Simulation summary

With LAK on r2SCAN geometries, we obtain for a Ga atom (bonded to 4 O; 3.48 Å from the defect) at interstitial H (charge +1; as a hydroxyl; nearest metals Zn at 2.4 Å, Zn at 2.5 Å, In at 2.7 Å, Ga at 3.5 Å and In at 3.6 Å) in low-density amorphous InGaZnO₄ (5.24 g/cm³) (remark: such values missed their lab check; a learned potential made the glass) a ⁷¹Ga C_Q of 21.5 MHz.

With LAK on r2SCAN geometries, we obtain for a Ga atom (bonded to 4 O at 1.83 to 1.91 Å) in amorphous In-Ga-Zn-O (In:Ga:Zn = 1:3:2) (quenched, defect-free, sample ID 1) (remark: such values missed their lab check; a learned potential made the glass) a ⁷¹Ga C_Q of -15.4 MHz.

Calculations on a Ga atom (bonded to 5 O; to 6 O without the defect; 2.23 Å from the defect) at an O vacancy (charge +2; the missing O was bonded to 4 Ga; nearest metals Ga at 2.2 Å, Ga at 2.2 Å, Ga at 2.5 Å, Ga at 2.7 Å and Ga at 3.5 Å) in In-Ga-O in the amorphous phase (In:Ga at. ratio 1:5) with HSE06 on r2SCAN geometries (remark: such values missed their lab check; a learned potential made the glass) yield a ⁷¹Ga C_Q of 17.9 MHz.

Calculations on a Ga atom (bonded to 5 O; 2.42 Å from the defect) at interstitial H (charge +1; as a hydroxyl; nearest metals Ga at 2.4 Å, Zn at 2.5 Å, Ga at 2.5 Å, Ga at 2.8 Å and In at 2.9 Å) in amorphous In-Ga-Zn-O (In:Ga:Zn = 2:2:1) with HSE06 on r2SCAN geometries (remark: such values missed their lab check; a learned potential made the glass; includes a lasting rearrangement of the glass) yield a ⁷¹Ga C_Q of 17.3 MHz.

With HSE06 on r2SCAN geometries, we obtain for a Ga atom (bonded to 4 O at 1.82 to 1.90 Å) (the higher in coupling of 2 such) in amorphous In-Ga oxide (In:Ga = 1:1) (defect-free, quenched sample 4) (remark: such values missed their lab check; a learned potential made the glass) a ⁷¹Ga C_Q of 25.4 MHz.

With LAK on r2SCAN geometries, we obtain for a Ga atom (bonded to 4 O; 3.94 Å from the defect) at an O vacancy holding one H (charge +1; as H on metal; the missing O was bonded to 3 Ga; nearest metals Ga at 1.8 Å, Ga at 2.0 Å, Ga at 2.9 Å, Ga at 3.0 Å and Ga at 3.4 Å) in amorphous-phase Ga₂O₃ (remark: such values missed their lab check; a learned potential made the glass) a ⁷¹Ga C_Q of 24.7 MHz.